Computed values

V13Mo3 [Amm2] by DFT-r2SCAN -> formation energy -0.05 eV per atom
V4W2Al3C3 [C2/c] by DFT-r2SCAN -> formation energy -0.42 eV per atom
NiPdZn6 [P4/mmm] by DFT-r2SCAN -> formation energy -0.26 eV per atom
Ba2Mg6ZnGa [R-3m] by DFT-r2SCAN -> formation energy -0.12 eV per atom
CaAu3Ge [P4/nmm] by DFT-r2SCAN -> formation energy -0.49 eV per atom
Na3Y3HfS8 [R-3m] by DFT-r2SCAN -> formation energy -2.08 eV per atom
CaOs2P2 [I4/mmm] by DFT-r2SCAN -> formation energy -0.74 eV per atom
ScPd6Ga [Cmmm] by DFT-r2SCAN -> formation energy -0.67 eV per atom
La4GeP2S [P2/m] by r2SCAN+rVV10 -> formation energy -1.78 eV per atom
Ag2Au3Al2 [C2/m] by DFT-r2SCAN -> formation energy -0.17 eV per atom
Sr3Mg3Ag2 [Pnma] by DFT-r2SCAN -> formation energy -0.16 eV per atom
Co3OF5 [P-1] by r2SCAN+U -> formation energy -2.09 eV per atom
Cs2Tl3InI6 [C2/m] by r2SCAN+rVV10 -> formation energy -1.00 eV per atom
CuFeSe4 [P21/c] by DFT-r2SCAN -> formation energy -0.21 eV per atom
La12Y3In [P4/mmm] by DFT-r2SCAN -> formation energy -0.09 eV per atom
CaUTaO6 [P-31c] by r2SCAN+U -> formation energy -3.40 eV per atom
BaCu2(PO4)2·H2O [P212121] by DFT-r2SCAN -> formation energy -1.98 eV per atom
Nb2Pt9Ga [P4/mmm] by DFT-r2SCAN -> formation energy -0.60 eV per atom
Ag6Zn3Al2 [R-3m] by DFT-r2SCAN -> formation energy -0.02 eV per atom
CuMn3O8 [R-3m] by r2SCAN+U -> formation energy -1.38 eV per atom
Pd5AgSe [P4/mmm] by DFT-r2SCAN -> formation energy -0.14 eV per atom
Mn2IrPt5 [Pbam] by DFT-r2SCAN -> formation energy -0.44 eV per atom
Sc4CoSe [Pnma] by DFT-r2SCAN -> formation energy -0.66 eV per atom
PbCrSeO6 [C2] by DFT-r2SCAN -> formation energy -1.31 eV per atom